DFT results

[GGA-PBEsol] LaCuSnS3 (P21/m), +1% biaxial strain in the (001) plane: volume = 23.0 Å³ per atom